Computed values

At the DFT-r2SCAN level, the (110) facet of tetragonal MoV2Bi2PbO12 in P-4 shows a surface energy σ of 0.37 J m⁻².